Simulation summary

Crystal & Space group & Functional & Formation enthalpy [eV/atom] & measured \\
\hline
orthorhombic CaHfO3 & Pnma, orthorhombic & DFT (r2SCAN) & -3.65 & formation enthalpy = -3.755 eV/atom (298 K) \\
YAgSb2 & P4/nmm, tetragonal & DFT (r2SCAN) & -0.70 & - \\
FeV2O6 & P-1, triclinic & r2SCAN+U & -2.18 & FeV2O6 (phase not stated): formation enthalpy = -1899 kJ/mol (298 K) \\
AgFeMo2O8 & P2/c & r2SCAN+rVV10 & -1.82 & - \\
Pb4SnTeS4 & R3m, rhombohedral & DFT (r2SCAN) & -0.57 & - \\
quadruple perovskite CaCu3V4O12 & - & DFT (r2SCAN) & -2.20 & - \\
Ca3La2Ag3NbF18 & Pm, monoclinic & DFT (r2SCAN) & -3.41 & - \\
La36W5TeO72 & P-1, triclinic & DFT (r2SCAN) & -3.46 & - \\